* CaCl₆CsSb(112̄0) in P312, slab thickness = 10.5 Å: HSE12 calculated band gap E_g 4.5 eV
* Se₈Sn₃V in P3̄m1: r2SCAN+D3(BJ) (remark: doubtful: the cell and its end members may not have kept one structure) mixing enthalpy with respect to P3̄m1 SnSe₂ and P3̄m1 VSe₂ 58.00 meV/atom
* AlSr in Cmcm, neutral interstitial C (Cᵢ), 32-atom supercell: OFR2 electronic DOS in a window of about ±0.4 eV centered on the Fermi energy 0.669 states/eV per atom
* BiCu₃Se₄ in Pmn2₁, Cd on the Cu site (Cd_{Cu}) (site 1 of 2), 1 in every 12 substituted: r²SCAN ΔE_sub -0.8 eV